r2SCAN+rVV10 predicts that Sr₄AuBi₂ (R3̄m) has a mean atoms-in-molecules (AIM) charge on Sr of 1.33 e, a mean atoms-in-molecules (AIM) charge on Au of -1.32 e and a mean atoms-in-molecules (AIM) charge on Bi of -2.00 e.
r²SCAN gives Ir₄Sn₃Ge (Pm) a mean atoms-in-molecules (AIM) charge on Ir of -0.83 e, a mean atoms-in-molecules (AIM) charge on Sn of 0.92 e and a mean atoms-in-molecules (AIM) charge on Ge of 0.58 e.